Compound  System  Functional  Remark  0/-2 trap level above the In$_{0.5}$Ga$_{0.5}$As valence band edge [eV]  -1/-2 trap level above the In$_{0.5}$Ga$_{0.5}$As valence band edge [eV]
As dangling bond (backed by one As, one Ga and one In) with O in place of the As near the interface of Al2O3 on As-terminated In0.5Ga0.5As(001)  0.9 Å into the In0.5Ga0.5As from interface 1, the upper As-terminated (001) face of In0.5Ga0.5As against Al2O3  r²SCAN  one site in one model; one charge is only metastable; includes a wider rearrangement of the stack; the same calculation in HSE06 missed its lab check  -0.06  -0.28